Simulation summary

| Compound | Symmetry | Case | Method | Volume per atom [A^3/atom] |
|---|---|---|---|---|
| MnCo8Ir3B4 | Pm, monoclinic | - | r²SCAN | 10.2 |
| Os2VGe | Fm-3m, cubic | - | r²SCAN | 13.7 |
| MnCrF7 | Cccm, orthorhombic | - | r2SCAN+U+rVV10 | 14.8 |
| W3IrC2 | P-6m2 | - | r²SCAN | 12.0 |
| AgTlGe2As4 | I-4, tetragonal | - | r2SCAN+rVV10 | 25.0 |
| Y3TiPd4Sb4 | P-43m, cubic | - | r²SCAN | 22.8 |
| PtGa2SiS6 | Pmn21, orthorhombic | - | r2SCAN+rVV10 | 21.9 |
| ScIn3S6 | C2/m, monoclinic | no spin | r2SCAN+rVV10 | 23.4 |